DFT results

compound & symmetry & method & remark & energy of mixing from Ga6PN5 and Al6PN5 in the Cm structure [meV/atom] \\
\hline
Al$_{3}$Ga$_{3}$PN$_{5}$ & P1, #1 & LDA & doubtful: it includes the strain energy of another functional's geometry & 4.732 \\